Computed values

When LiBeP (space group P4/nmm) is calculated with GW (G₀W₀@LDA), the calculated energy gap is 2.12 eV.